Crystal, Space group, System, Method, Remark, Result, experiment
Ca-Cd-Sn compound Ca₄CdSn₂, R-3m, at 4 GPa, GGA-PBEsol, -, volume 27.4 Å3/atom, -
Ba₂ZnAsBi, P2₁/m, -, HSE, -, calculated bandgap energy 0.85 eV, -
tin cadmium zinc selenide (SnCdZnSe₃), Imm2, -, GGA-PBEsol, -, mass per unit volume 5.145 g/cm3; mean nearest-neighbor separation 2.594 Å; unit-cell parameter a 4.210 Å; lattice constant b 4.235 Å; c-axis length 19.31 Å; average of the 4 shortest interatomic distances from the Sn site 2.877 Å, -
barium scandium nitride (Ba₂ScN₄), I4/mmm, -, SevenNet-l3i5 (machine-learned potential), -, wavenumber of the lowest-lying optical phonon at the Brillouin zone centre (negative if imaginary) 68.91 1/cm, -
Pd3InSn2, P-6m2, at 1 GPa, r²SCAN, -, ΔV/V0 -0.864 %, -
C₁₈Br₂F₁₀N₂S₂, P2₁/c, at 8 GPa, HSE12, -, calculated minimum direct band gap 2.772 eV, -
copper indium germanide (Cu₉In₂Ge), P4/mmm, +1% biaxial strain in the (110) plane, BEEF-vdW, -, density of states N(E) averaged over approximately EF ± 0.4 eV 0.330 states/eV per atom; strain energy 1.513 meV per atom; mean in-plane normal stress in the tension-positive convention 1.710 GPa, -
Ta-Fe compound Ta₅Fe, Cmmm, spins alternating (010) planes, GGA-PBEsol, -, calculated bandgap energy 0.00 eV, -
orthorhombic BeSiN₂, Pna2₁, -0.5% biaxial strain in the (010) plane, HSE, -, unit-cell parameter a 4.937 Å; lattice constant b 5.741 Å; c-axis length 4.636 Å; mass per unit volume 3.291 g/cm3; mean nearest-neighbor separation 1.736 Å; shortest bond length from Si to its first coordination sphere 1.727 Å, "BeSiN2 (Pna21): a = 2.869, c = 4.668 Å (mean value; basic cell, superstructure ignored, on the paper's own axes); unstrained BeSiN2 (Pna21): density 3.24 g/cm³ (298 K, X-ray)"
PtAg3Cu4, Pmm2, +1.5% biaxial strain in the (010) plane, r²SCAN, -, density of states N(E) averaged over approximately EF ± 0.2 eV 0.231 states/eV per atom; strain energy 2.458 meV per atom; mean in-plane normal stress in the tension-positive convention 1.639 GPa, -
VCrFe4Pt18, I4/mmm, -1.6% biaxial strain in the (001) plane, r²SCAN, not the ground state, density of states N(E) averaged over approximately EF ± 0.4 eV 0.788 states/eV per atom; near-EF spin polarization -2.25 %; maximum atom-resolved spin moment 3.597 μB; strain energy 8.037 meV per atom; mean in-plane normal stress in the tension-positive convention -5.744 GPa, -
hafnium titanium nitride (HfTi₄N₅), I4/mmm, +0.75% uniaxial strain along [110], PET-MAD-S 1.6 (machine-learned potential), -, volume 10.1 Å3/atom, -